| Crystal | Symmetry | Case | Method | Remark | Result |
|---|---|---|---|---|---|
| tetragonal (P42/nmc) Hf0.5Zr0.5O2 with La on 12.5% of the cation sites, Ge on 6.25% of the cation sites and compensating vacancies on 3.12% of the O sites | - | stress-free, one quasi-random Hf13Zr13La4Ge2O62 cell | PBEsol | not checked against measurements; the tetragonal cell is distorted, and is tetragonal only on average | mean electronic dielectric constant 5.20 |
| InGaZnO$_4$ (IGZO) | P2/m | N-on-O substitution neighboring a missing Ga atom, with its cations ordered, in its lowest form at each charge | DD-r2SCAN | the pair may not be bound; not checked against measurements | charge-state -3 relaxation volume, Fermi level pinned to the valence band edge 8.7 Å^3; defect relaxation volume in charge state -3 at E$_F$ = E$_{CBM}$ -2.3 Å^3 |
| Mo(110) (clean surface) | - | ordered monolayer of the thiol C12H10S (R-SH → RS* + ½ H2, R = biphenyl-4-yl), 4.77 molecules per nm², 2 per cell | BEEF-vdW on rev-vdW-DF2 geometries | this kind of calculation missed its lab check; such changes were mostly too negative | work function difference (coated minus uncoated) -1.49 eV |
| wurtzite GaN with Ca on 33.3% of the cation sites and Ta on 16.7% of the cation sites | - | stress-free, one quasi-random Ga24Ca16Ta8N48 cell, single domain | PBEsol | the same calculation in r2SCAN+rVV10 missed its lab check; functionals disagree widely | film piezoelectric modulus d33,f under substrate clamping, along c 12.26 pm/V |
| bare (0001) face of ruthenium | - | reaction [C5H6O2]H* + Hf(NEtMe)4 → [C5H6O2]Hf(NEtMe)3* + HNEtMe (Hf(NEtMe)4 = tetrakis(ethylmethylamido)hafnium) at a full inhibitor layer of acetylacetone (enol) (bound by Hacac → C5H7O2* + ½ H2; 2.5 per nm²), less one molecule per cell,, 1.57 nm² cell, gas at 10 Pa | transition-state theory on optB88-vdW//r2SCAN+rVV10 | not checked against measurements; with estimated vibrations | log10 of the net turnover frequency in s⁻¹ at 150 °C, neglecting competing reactions 4.1; log10 of the net turnover frequency in s⁻¹ at 250 °C, neglecting competing reactions 4.0; log10 of the net turnover frequency in s⁻¹ at 350 °C, neglecting competing reactions 3.6 |
| C solute at the Σ13(510)[001] symmetric tilt grain boundary of fcc Cu | - | interstitial, 1.02 solute atoms per nm² | PBEsol + Landauer transport | the same calculation in r2SCAN missed its lab check on pure metals' clean boundaries; may not be converged | solute contribution to the specific grain boundary resistance 0.125 fΩ m²; area-specific resistance 0.237 fΩ m²; average reflection probability R 21.1 %; Landauer conductance per unit cross-sectional area 0.8927 ×10¹⁵ S/m² |
| bare anatase TiO2(101) | - | ordered monolayer of the carboxylic acid C5H10O2 (R-COOH → RCOO* + H*, R = butyl, H* on a surface anion) | rev-vdW-DF2 | not checked against measurements; a small difference, which magnifies errors | ΔE per added molecule (2.58 → 3.45 molecules/nm², ΔE < 0 favorable) -1.5 eV |
| wurtzite-structure GaN with 33.3% of its cation sites occupied by Lu | - | stress-free, one quasi-random Ga32Lu16N48 cell, single domain | LDA | not checked against measurements | piezoelectric modulus e$_{33}$ 1.79 C/m2; piezoelectric modulus e$_{31}$ -0.59 C/m2; piezoelectric modulus e$_{15}$ -0.30 C/m2; clamped-film piezoelectric coefficient e$_{31}$,f -1.58 C/m2 |
| a-Ta$_2$O$_5$ with a surface OH coverage of 4.7 per nm² | - | reaction O-H* + Ru(tmm)(CO)3 → O-Ru(CO)3(tmm·H)* (Ru(tmm)(CO)3 = tricarbonyl(trimethylenemethane)ruthenium) at a full inhibitor layer of bis(dimethylamino)dimethylsilane (bound by SiMe2(NMe2)2 + H* → SiC4H12N* + C2H7N; 3.1 per nm²), less one molecule per cell,, 1.27 nm² cell, gas at 10 Pa | transition-state theory on optB88-vdW//r2SCAN+rVV10 | not checked against measurements; from a constrained structure, not a true saddle; one patch of a glass that a learned potential made; the slab has a lower form; with estimated vibrations | Arrhenius activation energy of the surface reaction starting from the adsorbed state at 250 °C 1.05 eV; decadic logarithm of the rate coefficient in s⁻¹ for reaction out of the adsorbed state at 250 °C 2.9; decadic logarithm of the reverse reaction rate constant, k in s⁻¹, at 250 °C 5.8; log10 of the site-normalized forward reaction rate in s⁻¹ at 250 °C, treating the reaction as irreversible -4.9 |
| cubic aluminum phosphide | - | As-on-Al substitution, neutral, 1e20 defects/cm³ | PBEsol (partly with r2SCAN force constants) + T-matrix and Boltzmann transport | the same calculation in r2SCAN missed its lab check; from a small supercell, whose images affect the defect strongly | ⟨τ$_{ph}$-def⁻¹⟩ at 1 THz (mass difference only) 0.15 ns⁻¹; ⟨τ$_{ph}$-def⁻¹⟩ at 1.5 THz (mass difference only) 1.1 ns⁻¹; ⟨τ$_{ph}$-def⁻¹⟩ at 2 THz (mass difference only) 5.9 ns⁻¹; ⟨τ$_{ph}$-def⁻¹⟩ at 3 THz (mass difference only) 96 ns⁻¹; ⟨τ$_{ph}$-def⁻¹⟩ at 4 THz (mass difference only) 45 ns⁻¹; ⟨τ$_{ph}$-def⁻¹⟩ at 6 THz (mass difference only) 29 ns⁻¹ |
| perovskite-phase SrTiO$_3$ with La occupying 1 of the Sr sites and Al occupying 1 of the Ti sites in 4 formula units | - | lowest arrangement found, (001) film at -3% biaxial strain, space group P2 | PBEsol | not checked against measurements; for one orientation of the dopants | energy cost of straining the stress-free cell 85.2 meV per formula unit; avg. in-plane stress (tensile +, compressive −) -9.4 GPa |
| am-In$_2$O$_3$ | - | O atom (bonded to 4 In; 3.83 Å from the defect) at interstitial H (charge -1; as H on metal; nearest metals In at 1.8 Å, In at 2.0 Å, In at 2.2 Å, In at 3.0 Å and In at 3.4 Å) | HSE06 on r2SCAN geometries | such values missed their lab check; a learned potential made the glass; usually not the lowest form at this charge; includes a lasting rearrangement of the glass | C_Q(¹⁷O) -2.37 MHz |